Computed values

Crystal  Space group  Case  Theory  Remark  Result  measured
cristobalite-type BPO₄  #82  -  PBE  doubtful  directionally averaged hole effective mass (harmonic mean) 3.828 m0  -
InAlP2  P3m1  -4.5% biaxial strain in the (0001) plane, other dimensions held  SCAN  -  directionally averaged hole effective mass (harmonic mean) 0.347 m0; strain energy 62.45 meV/atom; average in-plane stress (tensile positive) -10.38 GPa  -
InB₃N₄  #215  +1.5% biaxial strain in the (001) plane  PBE  -  directionally averaged hole effective mass (harmonic mean) 0.968 m0; strain energy 5.092 meV/atom; average in-plane stress (tensile positive) 6.794 GPa  -
zinc-blende ZnS  #216  +0.8% biaxial strain in the (001) plane  PBEsol  -  directionally averaged hole effective mass (harmonic mean) 0.352 m0; Hill-averaged shear modulus GH 34.53 GPa; E_Hill 90.23 GPa; strain energy 0.425 meV/atom; Hill-averaged Poisson ratio 0.307  unstrained ZnS (F-43m): Young's modulus = 74.5 GPa (Cleartran grade); unstrained ZnS (sphalerite, F-43m): shear modulus = 32.3 GPa (isotropic polycrystalline average), Poisson's ratio = 0.29 (CVD material); unstrained ZnS (zincblende, F-43m): hole mass = 0.59 m_e (300 K)
ordered Mg₀.₅Zn₀.₅S₀.₅Se₀.₅  #25  +2.4% biaxial strain in the (010) plane  PBE  -  directionally averaged hole effective mass (harmonic mean) 0.399 m0; strain energy 7.944 meV/atom; average in-plane stress (tensile positive) 2.344 GPa  -
GaScAl2N4  R-3m  -  PBE  -  directionally averaged hole effective mass (harmonic mean) 0.690 m0  -
Al3As2Sb  I-4m2  -  WC  -  directionally averaged hole effective mass (harmonic mean) 0.205 m0  -
HgZn₂S₃  #156  -  PBEsol  -  directionally averaged hole effective mass (harmonic mean) 0.278 m0; Hill-averaged shear modulus GH 25.71 GPa; E_Hill 68.74 GPa; C11 105.7 GPa; C12 48.95 GPa  -
AlBN2  P-4m2  -  PBE  doubtful  directionally averaged hole effective mass (harmonic mean) 0.714 m0  -
ordered Sc₀.₅In₀.₅N  #160  -  LDA  -  directionally averaged hole effective mass (harmonic mean) 0.923 m0  -
KMgH₃  #221  -1.5% uniaxial strain along [111]  PBEsol  -  directionally averaged hole effective mass (harmonic mean) 0.645 m0; Hill-averaged shear modulus GH 34.91 GPa; E_Hill 80.58 GPa; axial stress under uniaxial loading (tensile positive) -1.393 GPa; Hill-averaged Poisson ratio 0.154  -
B₂AsSb  #160  +0.75% uniaxial strain along [0001]  RPBE  -  directionally averaged hole effective mass (harmonic mean) 0.218 m0; strain energy 0.713 meV/atom; axial stress under uniaxial loading (tensile positive) 1.874 GPa  -